Computed values

We ran r2SCAN+rVV10 on ZrMnP2S (space group C2/m, #12) and found that its ΔHf is -1.09 eV/atom.
We ran r2SCAN+rVV10 on Zn2TeSe (space group P-4m2, #115) and found that its ΔHf is -0.65 eV/atom.
We ran r2SCAN+U+rVV10 on MnRhO2(SeO3) (space group P-1, #2) and found that its ΔHf is -1.16 eV/atom.
We ran r2SCAN+rVV10 on SnO2(N2O4) (space group P21) and found that its ΔHf is -0.75 eV/atom.
We ran DFT-r2SCAN on Nb2MnB4 (space group Immm, #71) and found that its ΔHf is -0.56 eV/atom.
When Co3Si (space group I4/mcm, #140) is calculated with DFT-r2SCAN, the ΔHf is -0.13 eV/atom.
When Zr2Ir3Pt3 (space group Pmmm, #47) is calculated with DFT-r2SCAN, the ΔHf is -0.95 eV/atom.
When Al2ZrN3 (space group P63mc, #186) is calculated with DFT-r2SCAN, the ΔHf is -1.62 eV/atom.